Computed values

[r²SCAN+rVV10] alpha-cristobalite SiO2 (101) surface carrying 4.9 × 10¹⁴ single silanols/cm², band of the O-H stretch of weakly hydrogen-bonded OH bonded to Ga and Si (one mode per cell) at the reacting site after the step O-H* + GaMe3 → O-GaMe2* + CH4, 1.6 nm² per periodic cell (remark: such values missed their lab check in r2SCAN+rVV10; the product may have lower forms; rough for a hydrogen-bonded group): anharmonic wavenumber (Morse estimate) = 3377 cm-1
[HSE06 on r²SCAN geometries] amorphous In-Ga-Zn-O (In:Ga:Zn = 1:1:4), O atom (bonded to 1 In, 1 Ga and 2 Zn; 3.65 Å from the defect) at an O vacancy (charge +2; the missing O was bonded to 1 In and 3 Zn; nearest metals Zn at 2.4 Å, Zn at 2.4 Å, Zn at 2.4 Å, In at 2.6 Å and Zn at 3.1 Å) (remark: such values missed their lab check; a learned potential made the glass; includes a lasting rearrangement of the glass): quadrupole coupling C_Q of ¹⁷O = -1.24 MHz
[HSE06 on r²SCAN geometries] amorphous In-Ga-Zn-O (In:Ga:Zn = 10:1:1), Zn atom (bonded to 4 O at 1.97 to 2.06 Å), quenched, defect-free, sample ID 2 (remark: such values missed their lab check; a learned potential made the glass): quadrupole coupling C_Q of ⁶⁷Zn = -5.8 MHz
[HSE06] monoclinic HfO2 [P21/c], Te on O's site, on the O site with 3 Hf neighbours at a mean 2.08 Å, net spin 0 μB at charge 0 and 1 μB at charge -1 (remark: the host also self-traps holes; such values missed their lab check): emission width at 0 K (hole capture at charge -1) = 0.49 eV
[r²SCAN+rVV10//rev-vdW-DF2] dissociation of adsorbed Mo((CH3)3CN) into Mo* and (CH3)3CN* on Mo(110) (remark: this method puts whole depositions too far uphill; a bond is so stretched that an adsorbate may be little more than its pieces; a ligand is bound by another atom than usual): reaction energy (each species adsorbed separately) = -0.09 eV
[r²SCAN+rVV10] pseudomorphic Pd film on the bare TiN(100) surface (remark: this method missed its lab check on wetting): binding energy per atom of the first monolayer against free atoms (positive if bound) = 3.69 eV
[r²SCAN on r²SCAN+rVV10 geometries] a-Na2Si2O5, reaction Na-O + H2O → Na-OH + H-O of one molecule with one Na-O bond, at one typical 2.33 Å bond of the attacked NaO5 unit, leaving-group O attached to 1 Si and 3 Na, its other bonds at 94°, 101° and 113° to this one (remark: not checked against measurements; a learned potential made the glass; other bonds change too; the search is unsure in glasses with a metal): energy of the molecule beside the bond before it reacts (relative to the free gas and the empty glass) = -0.71 eV
[CCSD(T) with measured sublimation enthalpies and rev-vdW-DF2's formation energy of the solid] reaction 2 Ni(PF3)4(g) + 1/2 Si2Cl6(g) + 3/2 H2(g) → Ni2Si(s) + 8 PF3(g) + 3 HCl(g): reaction enthalpy at 298 K = 4.12 eV
[RPBE//rev-vdW-DF2] reaction Ru(cyclo[C(CH2CH2)CHCHCHCH])(EtCp)* → Ru(EtCp)* + cyclo[C(CH2CH2)CHCHCHCH]* on Ru(10-11) (remark: this method puts whole depositions too far uphill): reaction energy (each species adsorbed separately) = -0.89 eV
[DD-PBE0 on HSE06 geometries] α-alumina, F-vacancy pair (F_O–V_Al), charge -1, spin 1/2, about C1 symmetry, nucleus: Al with 6 O at 1.75 to 2.08 Å, 1.94 Å from the atom with the most spin (remark: the isotropic part lacks core polarization): isotropic ²⁷Al hyperfine coupling a = -15.4 MHz, axial ²⁷Al hyperfine coupling b (A∥ = a + 2b) = 1.33 MHz
[r2SCAN] cubic zinc-blende AlN with 16.7% of the cations substituted by Ca and 16.7% by Si, fully relaxed Al32Ca8Si8N48 supercell, one special quasi-random structure (remark: not checked against measurements): energy relative to the wurtzite phase = 64.4 meV per formula unit
[LDA] perovskite CaTiO3 with 4 Y for Ca and 4 Al for Ti in 8 formula units, one quasi-random cell, stress-free, space group P1, pseudocubic axes a ≤ b ≤ c (remark: not checked against measurements; the perovskite cell's tilts and polarity may come from its cation order; the cell is polar, so this may be a frozen ferroelectric's response; includes local shifts around the defects): ionic polarization from formal charges = 1.2 μC/cm²